Task: estimate the DFT-r2SCAN result for ZrSi3 (#63).
Answer: mean atomic volume 18 Å³ per atom